First-principles data

[r²SCAN] Cr-Zn-Al compound Cr2Zn2Al7 (C2/m, monoclinic): C11 = 174 GPa, C12 = 53.7 GPa, C13 = 42.6 GPa, C22 = 177 GPa, C23 = 55.0 GPa, C33 = 205 GPa